First-principles data

Na1 Sb1 Te2 (R3m, #160)
functional: r2SCAN
mean atomic volume: 32.3 A^3/atom